Within r2SCAN meta-GGA, a Ga atom (bonded to 4 O at 1.81 to 1.88 Å) (the highest in coupling of 3 such) in amorphous gallium-zinc oxide (5:1 Ga:Zn) (non-defective cell, melt-quench realization 5) (remark: such values missed their lab check; a learned potential made the glass) is found to have a ⁷¹Ga quadrupolar coupling constant C_Q of 22.7 MHz and an electric field gradient asymmetry parameter of 0.74.